Fe2MnPd3Ni2 in Pmmm, orthorhombic by MACE-MPA-0 (machine-learned potential) (remark: not the ground state) => formation energy -0.04 eV/atom
RuCoNiGe6 in C2/c by DFT (PBE) => formation energy -0.13 eV/atom
Ga4Te2SeS in P3m1 by PBE+D3(BJ) => formation energy -0.44 eV/atom
MgCdIn4O8 in F-43m, cubic by DFT (PBEsol) => formation energy -1.74 eV/atom
InAlV2O8 in P-3m1, trigonal by PBE+U => formation energy -2.42 eV/atom
Mg5S3SeTe in Imm2, orthorhombic by DFT (PBE) => formation energy -1.25 eV/atom
Ru3RhCo2Al6 in Cmmm, orthorhombic by DFT (r2SCAN) => formation energy -0.77 eV/atom
BaSrZr2O6 in Amm2 by DFT-LDA (remark: doubtful: it includes the strain energy of another functional's geometry) => formation energy -3.68 eV/atom
In4GaAlN6 in Cm, monoclinic by PET-MAD-S 1.6 (machine-learned potential) => formation energy -0.41 eV/atom
CuGaBr4 in C2/m, monoclinic by DFT-LDA (remark: doubtful: it includes the strain energy of another functional's geometry) => formation energy -0.83 eV/atom
MnPt6Si in P4/mmm, tetragonal by MACE-MPA-0 (machine-learned potential) (remark: not the ground state) => formation energy -0.35 eV/atom
LaNi2As2 in I4/mmm, tetragonal by DFT (PBEsol) => formation energy -0.87 eV/atom
Ni2AuSn in Fm-3m, cubic by DFT (PBE) => formation energy -0.04 eV/atom
Sn3Nb3C4Ge2 in P3m1, trigonal by rev-vdW-DF2 => formation energy 0.42 eV/atom
Sc2F3Cl3 in P-6m2, hexagonal by DFT (PBEsol) (remark: doubtful) => formation energy -2.47 eV/atom
BiAlSe3 in R-3c, rhombohedral by DFT (PBEsol) => formation energy -0.41 eV/atom